First-principles data

## R8 silicon (R-3), (11-20) surface, 11.7 Å film, hydrogen-capped
LDA results
VBM depth below vacuum: 4.59 eV

## ordered W0.5Mo0.5Te2 (P-6m2), Se_Te (next to 3 W), 1 in 16
r²SCAN+rVV10 results
substitution energy E_sub: -0.68 eV

## silica (P-1), V_Si^{0} (site 1 of 2), 36-atom cell
AM05 results
calculated largest spacing between adjacent energy levels near the Fermi level: 4.278 eV
calculated highest occupied to lowest unoccupied eigenvalue gap: 0.342 eV
experiment: undoped SiO2 (amorphous): band gap 8.8 eV (photoconductivity threshold taken as the gap)

## silver fluorosulfate (C2/m), nanosheet, 1 layer
HSE06@PBE results
calculated Eg^dir: 4.079 eV

## ordered Ga0.2Al0.8Sb (Imm2), (1 0 0) surface, 8.7 Å film
GGA-PBEsol results
VBM depth below vacuum: 4.82 eV

## Cd1 Cr1 Se2 (R3m), (11-20) surface, 6.2 Å film
GGA-PBEsol results
work function Φ: 4.54 eV

## Ti3NbCN3 (R3m), neutral Ti vacancy (site 1 of 3), 32-atom cell, from the pure elements
MACE-MPA-0 (machine-learned potential) results
defect formation enthalpy ΔHf: 3.34 eV

## 3R-molybdenum diselenide, nanosheet, 4 layers
PBE0@PBE results
calculated Eg^dir: 2.620 eV
experiment: bulk MoSe2 (2H, P63/mmc): smallest direct gap 1.6 eV

## Ge1 S1 Sn1 Te1 (R3m), N_S, 1 in 7
GGA-PBE results
cell parameter a: 4.119 Å
lattice parameter c: 21.68 Å
mean dopant–neighbour distance over the 6 closest atoms: 2.803 Å
change in average atomic volume: -3.594 %

## Co1 Cu1 Mo1 Ni1 (I-4m2), (1 0 0) surface, 3.6 Å film
PET-OMAD-S (machine-learned potential) results
surface formation energy: 2.33 J m⁻²

## AlB2-type yttrium diboride (P6/mmm)
GGA-PBEsol results
elastic stiffness c33: 350.6 GPa
elastic stiffness c44: 171.5 GPa
Poisson's ratio (Voigt–Reuss–Hill average): 0.147
aggregate compressional wave velocity VP: 8.637 km/s
polycrystalline transverse sound velocity: 5.556 km/s
θD from the mean sound velocity: 797.2 K

## Ga2Al4AsP2Sb3 (Pm)
PET-OMat-S (machine-learned potential) results
aggregate compressional wave velocity VP: 5.016 km/s
polycrystalline transverse sound velocity: 2.871 km/s
θD from the mean sound velocity: 321.6 K

## Co1 Cu1 Ni1 (P3m1)
PET-OMat-S (machine-learned potential) results
lowest zone-center optical phonon frequency (negative if imaginary): 108.3 cm-1

## TaRuNiAl (P4mm)
GGA-PBEsol results
elastic stiffness c13: 200.5 GPa
elastic stiffness c33: 253.0 GPa
elastic stiffness c44: 91.21 GPa
Poisson's ratio (Voigt–Reuss–Hill average): 0.363
aggregate compressional wave velocity VP: 5.162 km/s
polycrystalline transverse sound velocity: 2.396 km/s

## tetragonal tungsten(VI) oxide (P4/ncc), N_O (next to 1 W), 4.17% N
r²SCAN results
remark: doubtful
maximum site-projected spin moment: 0.449 Bohr magnetons

## silicon carbide (Cmmm), C_Si^{0}, 28-atom cell
PBE+D3(BJ) results
mean outward NN displacement Δr around the defect: -0.286 Å
largest atomic shift in the host crystal: 0.295 Å